Simulation summary

According to r2SCAN, Pr$_3$Sn (Pm$\bar{3}$m, No. 221) has an elastic stiffness C11 of 71.0 GPa, an elastic stiffness C12 of 35.6 GPa and an elastic stiffness C44 of 30.9 GPa.

According to r2SCAN+rVV10, ScZrTe$_4$ (P2/m, No. 10) has an elastic stiffness C44 of 23.2 GPa, an elastic stiffness C55 of 10.1 GPa, an elastic stiffness C66 of 9.9 GPa, an elastic stiffness C15 of 0.2 GPa, an elastic stiffness C25 of -3.7 GPa and an elastic stiffness C35 of 3.8 GPa.